{"compound": "Pd2Si (palladium silicide)", "space_group": "P-62m, No. 189", "system": "free-standing [0001] nanowire (d = 0.56 nm), modeled as a periodic Pd4Si2 cell of 6 atoms", "method": "r2SCAN meta-GGA", "remark": "partly reconstructed from the ideal cut", "DOS at EF [states/(eV atom)]": 0.512}
{"compound": "Ru(0001) surface with a 1/4 ML p(2×2) oxygen adlayer in hcp hollow sites", "system": "P atom (in PH2; bonded to 2 H, and to 3 Ru of the surface) of reacted PH3 (split into PH2 (on Ru) and H (on Ru)), adsorbed at a surface density of 0.99 × 10¹⁴ per cm²", "method": "r2SCAN ΔSCF on r2SCAN+rVV10 geometries", "remark": "its lab check passed, but had no case like this; other products may be lower", "P 2p3/2 binding energy (referenced to the Fermi level, calibrated to one measured line) [eV]": 129.50}
{"compound": "breakdown of CH3CH(CH3)NC(CH3)NC(CH3)2O already adsorbed on copper (111) into CH3CH(CH3)NC(CH3)N* and CH3C(CH3)O*", "method": "harmonic transition-state theory on rev-vdW-DF2", "remark": "this method missed its lab check on barriers", "log10(kf/s⁻¹) at 200 °C": 5.5, "log10(kf/s⁻¹) at 300 °C": 6.9, "log10(kf/s⁻¹) at 400 °C": 7.9, "log10 of the reverse rate coefficient in s⁻¹ per surface site at 300 °C, for unit coverages of the reacting species": 6.0}
{"compound": "glassy In2O3", "system": "In atom (bonded to 4 O and 2 H; to 6 O without the defect; 1.84 Å from the defect) at an O vacancy holding two H (charge 0; as two H on metals; the missing O was bonded to 4 In; nearest metals In at 1.8 Å, In at 2.4 Å, In at 2.5 Å, In at 3.1 Å and In at 3.7 Å)", "method": "r2SCAN meta-GGA", "remark": "not checked against measurements; a learned potential made the glass; with the core hole its sign may differ", "In 1s XPS binding energy shift (initial-state approximation) referenced to the mean of all In sites in the defect-free film [eV]": 0.54, "initial-state indium 1s core-electron binding energy minus that of the same atom without the defect [eV]": 0.22}
{"compound": "diamond-cubic Ge", "space_group": "Fd-3m", "system": "Cl migration by the interstitial mechanism, path: the lowest for long-range travel, charge +1", "method": "r2SCAN meta-GGA", "migration barrier [eV]": 1.68}
{"compound": "a-Al2O3 with OH coverage of 7.2 nm⁻²", "system": "surface Al atom (bonded to 5 O, and to N of the adsorbate; 1.9 Å below the adsorbate-free surface's top heavy atom) beside intact adsorbed NH3, adsorbed at a surface density of 0.90 × 10¹⁴ per cm²", "method": "r2SCAN on r2SCAN+rVV10 geometries", "remark": "one small patch, and a learned potential made the glass; the surface is metastable, as it has a lower form", "Q_Bader of Al (ground state) [e]": 2.52, "Bader charge of Al with the core hole (hole charge included) [e]": 2.95}
{"compound": "isolated Mo adatom on W(110) whose top layer contains Ru at a fraction of 1/4", "method": "r2SCAN+rVV10", "remark": "the added element's arrangement is assumed", "dTS(ad–W), shortest, lowest-barrier hop [Å]": 2.33, "elevation above the unadsorbed surface's outermost atom at the activated state of the easiest hop [Å]": 1.85, "QTAIM (Bader) charge at the saddle point of the lowest-barrier hop [e]": 0.01, "magnitude of the Hirshfeld atomic spin population N↑ − N↓ of the adatom at the easiest hop's saddle point [μ_B]": 0.00}
{"compound": "zb-Al0.67Sc0.33N:B with B on 4.17% of cation sites", "system": "σ = 0, single SQS configuration, Al30Sc16B2N48", "method": "r2SCAN+rVV10", "mean qB(Al) [e]": 2.48, "mean qB(Sc) [e]": 1.86, "mean qB(B) [e]": 2.15, "mean qB(N) [e]": -2.26}
{"compound": "dissociative electron attachment to gas-phase FeI2(CO)2 producing FeI2(CO)⁻ and CO", "method": "r2SCAN-D4//ωB97X-D3(BJ)", "remark": "not checked against measurements; a ground state's spin is unsure", "0 K thermochemical limit for the reaction [eV]": -2.20}
{"compound": "monoclinic HfO2", "space_group": "P21/c", "system": "interstitial Co, charge 0, spin 1/2, about C1 symmetry, nucleus: Hf with 7 O at 2.10 to 2.26 Å and 1 Co at 2.75 Å, 2.75 Å from the atom with the most spin", "method": "HSE06 hybrid DFT", "local spin population from Voronoi analysis [electrons]": -0.124, "s-orbital spin population in the atom's PAW sphere [electrons]": -0.001, "p contribution to the site's PAW-sphere spin magnetisation [electrons]": -0.002, "Nd↑ − Nd↓ in the atom's PAW sphere [electrons]": -0.106}
{"compound": "amorphous In-Ga-Zn oxide (In:Ga:Zn = 5:1:3)", "system": "O atom (neighbours Zn at 1.98 Å (which has 4 O), In at 2.14 Å (5 O), In at 2.20 Å (5 O), In at 2.27 Å (6 O); 2.69 Å from the defect) at an O vacancy holding one H (charge +1; as H on metal; the missing O was bonded to 3 In and 1 Ga; nearest metals Ga at 1.8 Å, In at 2.2 Å, In at 2.3 Å, In at 2.3 Å and In at 3.4 Å)", "method": "r2SCAN meta-GGA", "remark": "not checked against measurements; a learned potential made the glass; without the cell's charged background, about 0.2 eV higher per unit of positive charge; with the core hole its sign may differ", "O 1s XPS binding energy shift (initial-state approximation) referenced to the mean of all O sites in the defect-free film [eV]": 0.24, "initial-state oxygen 1s core-electron binding energy minus that of the same atom without the defect [eV]": 0.40}
{"compound": "a-InGaZnO4 at a low density of 4.75 g/cm³", "system": "Zn atom (bonded to 3 O at 1.86 to 1.90 Å), pristine structure from quench run 2", "method": "r2SCAN with semicore states", "remark": "such values missed their lab check; a learned potential made the glass", "nuclear quadrupole coupling constant C_Q of ⁶⁷Zn [MHz]": 54.4}